Simulation summary

According to hybrid DFT (HSE06), the H-F pair (Hᵢ–F(O)) in monoclinic hafnium dioxide (space group P2₁/c, #14) (charge +1, spin 1/2, on the O site with 3 Hf at a mean 2.08 Å, about C1 symmetry, nucleus: Hf with 7 O at 2.03 to 2.29 Å, 3.53 Å from the atom with the most spin) (remark: hardly checked against measurements for such a metal; this charge is never the stable one; the orbital term is left out, and may be large; the isotropic part lacks core polarization) has a principal ¹⁷⁷Hf hyperfine value (smallest in size) of 13.6 MHz, a principal ¹⁷⁷Hf hyperfine value (middle in size) of 14.8 MHz and a principal ¹⁷⁷Hf hyperfine value (largest in size) of 14.9 MHz.